First-principles data

Task: estimate the r²SCAN result for the (201) facet of tetragonal molybdenum nickel boride (non-spin-polarized).
Answer: workfunction 4.8 eV